Calculated properties

DFT (PBE) gives In2AlN3 (space group P-3m1) a single-crystal elastic constant C33 of 395.4 GPa and a single-crystal elastic constant C44 of 100.8 GPa.